PdF2-type CoF$_{2}$
functional: DFT (HSE06)
energy gap E$_{g}$ of the HSE06 starting point for one-shot GW: 5.02 eV

KSiBO$_{4}$ [I$\bar{4}$, #82]
functional: HSE06
calculated VBM–CBM gap: 7.19 eV

InSnS$_{2}$ [R$\bar{3}$m, #166]
functional: r2SCAN
ρ: 5.29 g/cm³
E$_{hull}$ (compound itself excluded from the hull): 172 meV atom⁻¹
atomization energy per atom: 3.33 eV/atom
DOS(E$_{F}$): 0.46 per eV per atom

LuO(OH) [R3m, #160]
functional: HSE06
calculated smallest direct gap: 6.35 eV

CdMnO$_{2}$ [R$\bar{3}$m, #166]
functional: HSE06
HSE06 band gap: 1.03 eV

CeScS$_{2}$ [R$\bar{3}$m, #166]
functional: PBE
average volume per atom: 20.4 Å^3/atom

Fe$_{4}$Ni$_{5}$Ge$_{3}$ [P4/mmm, #123]
functional: r2SCAN
maximum local magnetic moment: 2.67 Bohr magnetons
μ$_{0M}$: 0.00 T
magnitude of the spin polarization at the Fermi level: 0.0 %
energy of the lowest non-ferromagnetic order relative to the ferromagnetic state: -8 meV per magnetic atom

PdSeS [P21/c]
functional: r²SCAN+rVV10
heat of formation: -0.31 eV/atom